First-principles data

Compound	Symmetry	Theory	Net moment [μB/atom]
FrRuF6	R-3	DFT (LDA)	0.38